DFT results

When Y₃WO₆(BO₃) in P6₃ is calculated with r2SCAN, the E_coh (SOC) is 7.01 eV/atom. When Hf₂ZrNi₉ in P4/mmm is calculated with r2SCAN, the unscreened Drude plasma energy is 2.31 eV, the smallest eigenvalue of the unscreened plasma frequency tensor is 2.23 eV, the lowest volume plasmon energy Ep is 15.72 eV, the solar-weighted absorptance of an optically thick sample is 41 %, the daylight transmittance of a 10 nm film is 9 % and the energy width ΔE of the hyperbolic window is 0.00 eV. We ran r2SCAN+U on Pu7AsBr12 in R-3 and found that its calculated band gap in the presence of spin-orbit coupling is 0.00 eV. When Sc₂CoIr₃Si₄ in P4̄m2 is calculated with r2SCAN, the 3d-projected electron count per Sc site in the occupied bands is 1.8, the barycentre of the filled part of the Sc 3d band referenced to the Fermi energy is -2.26 eV, the 3d-projected electron count per Co site in the occupied bands is 8.0, the barycentre of the filled part of the Co 3d band referenced to the Fermi energy is -1.72 eV, the 5d-projected electron count per Ir site in the occupied bands is 8.2 and the barycentre of the filled part of the Ir 5d band referenced to the Fermi energy is -3.69 eV. When Pd₃PtAl₃Si in R3 is calculated with r2SCAN, the cell volume per atom is 14 A^3/atom. We ran HSE06 on KHoSiS₄ in P2₁ (remark: 4f levels left out) and found that its calculated Eg is 3.9 eV. We ran r2SCAN shifted to the HSE06 gap on BaTiNiAs₂ in I4̄m2 and found that its calculated absorption onset energy minus bandgap is 0.04 eV, its threshold energy for direct absorption of 10 per micrometer is 0.81 eV, its direct optical absorption coefficient α at λ = 589 nm is 35 per μm and its ideal PCE at 0.5 μm absorber thickness (direct transitions only) is 8.8 %. We ran r2SCAN on VWCr₂ in P4/mmm and found that its electric field gradient Vzz at Cr is -0.91 ×10²¹ V/m², its chromium electric field gradient (EFG) asymmetry parameter is 0.78, its abs(CQ) for Cr is 3.29 MHz and its highest NQR transition frequency for Cr is 1.80 MHz.